First-principles data

| Crystal | Symmetry | Method | Remark | Formation energy from the elements [eV per atom] |
|---|---|---|---|---|
| monoclinic W$_2$S$_3$Se | Cm | PET-MAD-S 1.6 (machine-learned potential) | doubtful: it includes the strain energy of another functional's geometry | -0.85 |
| cubic Al$_5$AgTe$_8$ | F-43m | PET-MAD-S 1.6 (machine-learned potential) | - | -0.46 |
| trigonal NbZrN$_2$ | P3m1 | WC | doubtful: it includes the strain energy of another functional's geometry | -1.57 |
| orthorhombic MnIrO$_4$ | Cmmm | rSCAN | not the ground state; doubtful: it includes the strain energy of another functional's geometry | -1.47 |
| monoclinic In$_8$P$_6$AsSb | Cm | PET-MAD-S 1.6 (machine-learned potential) | - | -0.34 |
| orthorhombic Mo$_3$WN$_2$ | Imm2 | PET-MAD-S 1.6 (machine-learned potential) | - | -0.29 |
| rhombohedral RhNiSr$_3$O$_6$ | R-3c | PBE+U | - | -2.32 |
| rhombohedral InGaO$_3$ | R-3 | DFT-PBEsol | - | -1.78 |
| hexagonal AlCoZr$_6$Sb | P-62c | DFT-PBE | doubtful: it includes the strain energy of another functional's geometry | -0.46 |
| trigonal In2GaAlO4 | P-3m1, No. 164 | MACE-MPA-0 (machine-learned potential) | - | -1.86 |
| monoclinic CoMn$_4$Li$_7$O$_{12}$ | C2 | DFT (r2SCAN) | not the ground state | -2.18 |
| trigonal BiSnBr | P3m1 | r2SCAN+D3(BJ) | - | -0.18 |